Simulation summary

Formula	Symmetry	Case	Method	Result
tetragonal Al8 Cu2 Ni1 Ti1	P422	(110) biaxial strain, ε = +1.2%	SevenNet-l3i5 (machine-learned potential)	E<sub>strained</sub> − E<sub>unstrained</sub> 1.342 meV atom⁻¹; average in-plane stress (σ<sub>xx</sub> + σ<sub>yy</sub>)/2 (tensile > 0) 1.135 GPa
cubic Mo1 O1 S1	F-43m	[001]–[110] shear strain: +5.4%	PET-OMat-S (machine-learned potential)	E<sub>strained</sub> − E<sub>unstrained</sub> 4.684 meV atom⁻¹; shear stress 1.710 GPa